DFT results

Task: estimate the HSE06 ΔSCF on r2SCAN+rVV10 geometries result for an O atom (bonded to Ru) of intact adsorbed RuO4 on pristine surface of amorphous InGaZnO4 (0.86 nm⁻² coverage) (remark: not checked against measurements; one small patch, and a learned potential made the glass; less sure, as electrons probably drifted into a level that the hole pulls down).
Answer: core-level O 1s binding-energy shift (relative to O bonded to Ru in gaseous RuO4) -1.80 eV